First-principles data

Q: What does DFT (PBEsol) give for Hf$_3$ZrO$_8$ in P$\bar{4}$2m?
A: The length of lattice vector a is 5.036 Å, the c-axis length is 5.142 Å, the D$_{calc}$ is 9.610 g/cm³, the mean NN distance is 2.057 Å and the average distance between Hf and its 4 nearest neighbours is 2.056 Å.